DFT results

ordered Pb2SnSe0.5S0.5Te2 (#5); PET-OMAD-S (machine-learned potential) (remark: doubtful: the cell and its end members may not have kept one structure); energy of mixing from Pb2SnSeTe2 and Pb2SnSTe2 in the Imm2 structure: -0.134 meV/atom